Simulation summary

## wurtzite GaN, 180° domain wall, (31-40) wall plane, an IDB* with a kink every 3½ cells, whose step moves those kinks, at +5% biaxial strain across the polar axis
r2SCAN+rVV10 results
remark: not checked against measurements; small changes of the gap are unreliable
calculated band gap (of a single domain, on the supercell's k-mesh): 1.7 eV
calculated band gap (with the walls, on the supercell's k-mesh): 1.7 eV
valence band edge relative to a single domain's: 0.03 eV
conduction band edge relative to a single domain's: 0.00 eV